Simulation summary

SrPdAs in P6₃/mmc, (112̄0) slab, 6.4 Å thick layer by r²SCAN → D(E) averaged from about 0.2 eV below to about 0.2 eV above EF 1.081 states/eV per atom
VCr2 in I4/mmm, (001) surface, 17.2 Å film by PBEsol → D(E) averaged from about 0.2 eV below to about 0.2 eV above EF 0.630 states/eV per atom, spin polarisation in the vicinity of the Fermi level 8.35 %, largest on-site spin moment 1.966 μ_B
B19 MoRh in Pmma, (001) slab, 14.3 Å thick layer by optB88-vdW → D(E) averaged from about 0.2 eV below to about 0.2 eV above EF 0.875 states/eV per atom
In₂BiTe in Cmcm, (001) slab, 12.3 Å thick layer by WC (remark: doubtful) → D(E) averaged from about 0.2 eV below to about 0.2 eV above EF 0.209 states/eV per atom
Ir₂In₃, (0001) slab, ≈11 Å thick, In → Zn substitution at the outermost In sites by HSE06 → D(E) averaged from about 0.2 eV below to about 0.2 eV above EF 0.310 states/eV per atom
MgY₂Se₃, (001) slab, roughly 9 angstroms thick, using the ordered phase's crystallographic axes, outermost yttrium atoms replaced by lutetium by PBEsol+SOC → D(E) averaged from about 0.2 eV below to about 0.2 eV above EF 0.587 states/eV per atom
BaRhPdSb₂ in P4/nmm by PBEsol → D(E) averaged from about 0.2 eV below to about 0.2 eV above EF 0.554 states/eV per atom
Sc₃Se₂S in Immm, (100) slab, 7.5 Å thick layer by r²SCAN → D(E) averaged from about 0.2 eV below to about 0.2 eV above EF 0.613 states/eV per atom
V₆Mo, (100) slab, film thickness ~9 Å, {332}-oriented with respect to the parent cubic axes, Ta in place of the outermost V by r²SCAN → D(E) averaged from about 0.2 eV below to about 0.2 eV above EF 1.248 states/eV per atom
Pt₄Cu₃Al in C2/m by vdW-DF3-opt1 → D(E) averaged from about 0.2 eV below to about 0.2 eV above EF 0.374 states/eV per atom
Ca₄Ag₂ZnGa in R3̄m, (112̄0) slab, 7.7 Å thick layer by HSE06 (remark: doubtful) → D(E) averaged from about 0.2 eV below to about 0.2 eV above EF 0.614 states/eV per atom
Zr2O, (010) film, about 8 Å thick, with Ti for the outermost Zr by PBEsol+U → D(E) averaged from about 0.2 eV below to about 0.2 eV above EF 0.543 states/eV per atom, spin polarisation in the vicinity of the Fermi level 22.20 %, largest on-site spin moment 1.289 μ_B
BaMgAuGa₂ in Imm2, (010) slab, 11.4 Å thick layer by PBEsol → D(E) averaged from about 0.2 eV below to about 0.2 eV above EF 0.600 states/eV per atom
Ta2NbW3 in Cmmm, (010) surface, 6.8 Å film by HSE06 → D(E) averaged from about 0.2 eV below to about 0.2 eV above EF 0.770 states/eV per atom
AgCu₈ in R3̄, (101̄1) slab, 7.6 Å thick layer by PBEsol → D(E) averaged from about 0.2 eV below to about 0.2 eV above EF 0.345 states/eV per atom
Sc2HfNiCu2Al3 in Amm2 by mBEEF → D(E) averaged from about 0.2 eV below to about 0.2 eV above EF 0.486 states/eV per atom
ScZr₅Rh₆ in Cmmm, (010) slab, 20.7 Å thick layer by PBEsol → D(E) averaged from about 0.2 eV below to about 0.2 eV above EF 0.774 states/eV per atom
La₂Ir₂Cu in Immm, (100) slab, 6.4 Å thick layer by HSE06 (remark: doubtful) → D(E) averaged from about 0.2 eV below to about 0.2 eV above EF 0.598 states/eV per atom
NbMoN in P4/nmm, (100) slab, 10.8 Å thick layer by LDA → D(E) averaged from about 0.2 eV below to about 0.2 eV above EF 0.537 states/eV per atom
Nb₂Mo₃Si₁₀ in Fmmm, (010) slab, 8.0 Å thick layer by HSE06 → D(E) averaged from about 0.2 eV below to about 0.2 eV above EF 0.293 states/eV per atom
MnNi₃Ga₂ in P3̄m1 by HSE06 → D(E) averaged from about 0.2 eV below to about 0.2 eV above EF 0.361 states/eV per atom, spin polarisation in the vicinity of the Fermi level -37.98 %, largest on-site spin moment 4.130 μ_B
W₂RuNi, (100) slab, thickness ≈ 8 Å, indexed as {110} in the underlying tetragonal cell by HISS → D(E) averaged from about 0.2 eV below to about 0.2 eV above EF 0.536 states/eV per atom
Mg2LaPd in Cmcm, (010) surface, 10.4 Å film by PBEsol → D(E) averaged from about 0.2 eV below to about 0.2 eV above EF 0.792 states/eV per atom
NiVO₄ in C2/m, (001) slab, 18.0 Å thick layer by r²SCAN → D(E) averaged from about 0.2 eV below to about 0.2 eV above EF 0.190 states/eV per atom, spin polarisation in the vicinity of the Fermi level 96.60 %, largest on-site spin moment 1.002 μ_B
Ca₃Ir₄Sn₄ in I4̄3m, (001) slab, 8.0 Å thick layer by r2SCAN+SOC → D(E) averaged from about 0.2 eV below to about 0.2 eV above EF 0.674 states/eV per atom
SrCa₂Ga in P4/mmm, (110) slab, 5.3 Å thick layer by PBEsol → D(E) averaged from about 0.2 eV below to about 0.2 eV above EF 0.921 states/eV per atom
IrPdCuGa in F4̄3m by r²SCAN → D(E) averaged from about 0.2 eV below to about 0.2 eV above EF 0.338 states/eV per atom, mean carrier speed at the Fermi energy 5.890 10⁵ m/s
Ti₄Nb₂Mo, (001) slab, film thickness ca. 12 Å, Miller–Bravais indices {11-20} in the underlying hexagonal lattice by v2-sregTM → D(E) averaged from about 0.2 eV below to about 0.2 eV above EF 1.418 states/eV per atom
YbRu2Si2 in I4/mmm, (100) surface, 6.2 Å film by HSE06 (remark: doubtful) → D(E) averaged from about 0.2 eV below to about 0.2 eV above EF 0.399 states/eV per atom
SrCa₃Rh in P1̄ by r2SCAN+SOC → D(E) averaged from about 0.2 eV below to about 0.2 eV above EF 0.609 states/eV per atom
YGeBi in Cmcm, (001) slab, 12.4 Å thick layer by HISS → D(E) averaged from about 0.2 eV below to about 0.2 eV above EF 0.392 states/eV per atom
Ru2CuAl3 in P4/mmm, (101) surface, 11.4 Å film by r2SCAN+SOC → D(E) averaged from about 0.2 eV below to about 0.2 eV above EF 0.399 states/eV per atom